First-principles data

ScIn3S6 [R-3], -0.5% biaxial strain in the (10-10) plane
functional: HSE06
calculated min. direct gap: 2.273 eV